Calculated properties

Formula	Case	Functional	Remark	Result
(101) surface of α-cristobalite SiO₂ with 4.9 Q³ silanols per nm²	reaction Sn-O-H* + GaMe3 → Sn-O-GaMe2* + CH4 (next cycle's ligand exchange; following O-H* + SnCl4 → O-SnCl3* + HCl and then O-SnCl3* + H2O → O-SnCl2(OH)* + HCl and then O-SnCl2(OH)* + H2O → O-SnCl(OH)2* + HCl and then O-SnCl(OH)2* + H2O → O-Sn(OH)3* + HCl; the grafted Sn is bonded to one O and one OH of the surface), 1.63 nm² surface cell	rev-vdW-DF2//r²SCAN+rVV10	not checked against measurements; the starting surface has a lower form	reactant E_ad (negative for exothermic adsorption) -0.81 eV; ΔE from infinitely separated reactants to infinitely separated products -1.58 eV; relative energy of the adsorbed product state before desorption (separated reactants = 0) -1.76 eV; desorption energy of the gas-phase product 0.18 eV
Si(111) whose top-layer Si atoms each carry one Cl	etch step (*Si)2SiCl2 + F(g) → (*Si)SiCl2F + *Si• (F• breaking the Si-Si back bond; once the site has reacted with 1 Cl2), surface unit cell of 1.15 nm²	HSE06-D3(BJ)//r²SCAN+rVV10 with a ωB97M-V cluster correction	not checked against measurements; an adsorbed atom starts beneath the surface; includes the strain of a crowded layer	binding energy of the reactant on the surface before reaction (negative if bound) -0.18 eV